| crystal | symmetry | system | functional | direction-averaged hole mass m_h (harmonic mean) [m₀] |
|---|---|---|---|---|
| WMoSe2Te2 | Imm2 | under uniaxial strain of +3% in the [001] direction, other dimensions fixed | PBE | 1.034 |